Calculated properties

Y6TaO12 (R-3, no. 148) by MACE-MPA-0 (machine-learned potential) -> enthalpy of formation -3.55 eV atom⁻¹
ZrTeSe4 (C2/m, no. 12) by TM (remark: doubtful: it includes the strain energy of another functional's geometry) -> enthalpy of formation -0.70 eV atom⁻¹
ScMo2Al4 (I4/mmm, no. 139) by PET-OMAD-S (machine-learned potential) -> enthalpy of formation -0.35 eV atom⁻¹
La3Al2Ga2 (Immm, no. 71) by r2SCAN+SOC -> enthalpy of formation -0.60 eV atom⁻¹
Zr2TiVC4 (R3m, no. 160) by vdW-DF2 (remark: doubtful: it includes the strain energy of another functional's geometry) -> enthalpy of formation -0.72 eV atom⁻¹
Y3CuO6 (P-1, no. 2) by DFT-r2SCAN -> enthalpy of formation -3.08 eV atom⁻¹
SrMgAgZn (R3m, no. 160) by PET-MAD-S 1.6 (machine-learned potential) -> enthalpy of formation -0.22 eV atom⁻¹
HfSnS4 (Imma, no. 74) by DFT-PBEsol -> enthalpy of formation -0.95 eV atom⁻¹
ScTiCu4Al2 (I41/amd) by DFT-PBEsol -> enthalpy of formation -0.39 eV atom⁻¹
TiRuBi2O8 (Amm2) by SevenNet-0 (machine-learned potential) -> enthalpy of formation -1.55 eV atom⁻¹
ZnSnAsSb (Cc, no. 9) by DFT-PBEsol -> enthalpy of formation -0.07 eV atom⁻¹
Hf6PdGa2 (P-62m) by SevenNet-l3i5 (machine-learned potential) -> enthalpy of formation -0.43 eV atom⁻¹
PtTa2S4Se2 (C2/m, no. 12), freestanding sheet, thickness 1 layer by rVV10 -> enthalpy of formation -0.76 eV atom⁻¹
Hf6AgSb2 (P-62m) by DFT-HSE06 (remark: doubtful: it includes the strain energy of another functional's geometry) -> enthalpy of formation -0.36 eV atom⁻¹
Ga2S2Te (R-3m, no. 166) by HSE06+D3(BJ) (remark: doubtful: it includes the strain energy of another functional's geometry) -> enthalpy of formation -0.54 eV atom⁻¹
Co2Ge3O8 (C2/m, no. 12) by DFT-PBEsol -> enthalpy of formation -1.34 eV atom⁻¹
inverse Heusler Fe2CoGe by TM -> enthalpy of formation -0.27 eV atom⁻¹
LaRhSb2 (P4/nmm, no. 129) by MACE-MPA-0 (machine-learned potential) -> enthalpy of formation -0.88 eV atom⁻¹
Sr2La6LiMg3 (I4mm, no. 107) by DFT-PBEsol -> enthalpy of formation 0.05 eV atom⁻¹
SrAuSbSe3 (P21/m, no. 11) by DFT-r2SCAN (remark: doubtful: it includes the strain energy of another functional's geometry) -> enthalpy of formation -0.86 eV atom⁻¹
Rb2TeBr4I2 (I4/m, no. 87) by AM05 (remark: doubtful: it includes the strain energy of another functional's geometry) -> enthalpy of formation -1.02 eV atom⁻¹
Y5Au4Al (P4/mmm, no. 123) by PET-OMat-S (machine-learned potential) -> enthalpy of formation -0.79 eV atom⁻¹
Rb2VSe5 (C2, no. 5) by MACE-MPA-0 (machine-learned potential) (remark: not the ground state) -> enthalpy of formation -0.78 eV atom⁻¹
Cu8Ti3 (C2/m, no. 12) by DFT-PBEsol -> enthalpy of formation -0.06 eV atom⁻¹